Calculated properties

According to r2SCAN, the (20$\bar{1}$) facet of Ba$_{3}$Ga$_{4}$Si$_{2}$ in C2/m (outermost layer Ga, subsurface Ga) has a vacuum work function of 3.3 eV.

According to r2SCAN, the (0001) facet of Ba$_{6}$Ga$_{5}$N in R$\bar{3}$c (outermost layer a half layer of N, subsurface Ga) has a vacuum work function of 2.4 eV.

According to r2SCAN, the (100) facet of ZrCuSn$_{2}$ in P4/nmm (outermost layer ZrCuSn$_{2}$, subsurface ZrCuSn$_{2}$) has a vacuum work function of 4.3 eV.

At the r2SCAN level, the (001) facet of ThP$_{7}$ (thorium heptaphosphide) in P2$_{1}$2$_{1}$2$_{1}$ (outermost layer a half layer of P, subsurface 2 P) shows a vacuum work function of 5.2 eV.

According to r2SCAN, the (100) facet of YPtGe in Pnma (outermost layer 2 Y, subsurface Ge) has a vacuum work function of 3.2 eV.

According to r2SCAN, the (101) facet of MgFeIr$_{4}$Ga$_{2}$ in P4/mmm (outermost layer a half layer of Ir, subsurface 2 Ga, 2 Ir and MgFe) has a vacuum work function of 4.8 eV.

At the r2SCAN+rVV10 level, the (001) surface of Ba2SnSbSe5 in Cmc21 (ending in Se over Sb and Se) shows a vacuum work function of 4.7 eV.

According to r2SCAN, the (101) surface of BaNbRhAs2 in I-4m2 (ending in Ba over Rh) has a vacuum work function of 1.8 eV.

According to r2SCAN, the (001) surface of ThCr2Si2-type PrNi2As2 in I4/mmm (ending in half a plane of Pr over As) has a vacuum work function of 2.3 eV.

At the r2SCAN level, the (311) facet of alpha-TiCr$_{2}$ (outermost layer Ti, subsurface 3 Cr) shows a vacuum work function of 4.1 eV.

According to r2SCAN, the (100) facet of Y$_{2}$PdAl$_{8}$ in P4/mmm (outermost layer Y$_{2}$PdAl$_{3}$, subsurface 5 Al) has a vacuum work function of 3.6 eV.

According to r2SCAN, the (11$\bar{2}$1) facet of LaIr$_{3}$Ge$_{2}$ in P6/mmm (outermost layer a half layer of Ir, subsurface LaIr$_{2}$Ge$_{2}$) has a vacuum work function of 4.3 eV.

According to r2SCAN, the (110) facet of B20 rhodium silicide in P2$_{1}$3 (outermost layer Si, subsurface RhSi) has a vacuum work function of 5.1 eV.

At the r2SCAN level, the (110) facet of L12 Mg$_{3}$In (outermost layer a half layer of Mg, subsurface MgIn) shows a vacuum work function of 3.6 eV.

According to r2SCAN, the (110) facet of U$_{4}$Tc$_{7}$Ge$_{6}$ in Im$\bar{3}$m (outermost layer U$_{2}$TcGe$_{2}$, subsurface 2 Tc) has a vacuum work function of 3.5 eV.

According to r2SCAN, the (010) facet of LaPdAs$_{2}$ in Cmcm (outermost layer As, subsurface La) has a vacuum work function of 4.8 eV.